## rutile titanium dioxide in P4_2/mnm, vacant O site (VO), charge 0, spin 1, about C1 symmetry
DD-PBE0 on HSE06 geometries results
integrated spin density summed over all O sites: 0.07 electrons
integrated spin density summed over all Ti sites: 1.93 electrons

## hydroxylated m-HfO2(-111) with terminal and bridging OH coverages of 2.3 and 2.3 nm⁻², surface Hf atom (bonded to 7 O; 1.6 Å below the adsorbate-free surface's top heavy atom) beside reacted SiMe3Cl (split into C3H9Si (on O) and Cl (on Hf)), coverage 0.76 per nm²
PBEsol ΔSCF on r²SCAN+rVV10 geometries results
remark: its lab check passed, but had no case like this; other products may be lower; less sure for a transition metal in a compound
Hf 4f7/2 binding energy shift relative to the substrate peak: 0.20 eV